Computed values

β-LiAl (Fd3̄m, No. 227), at 20 GPa by LDA -> calculated band gap 0.00 eV; vs experiment: LiAl (NaTl type, Fd-3m) at ambient pressure: band gap = 0 eV (metallic, no gap)
CuAl3 (I4/mmm) by vdW-DF-cx -> calculated band gap 0.00 eV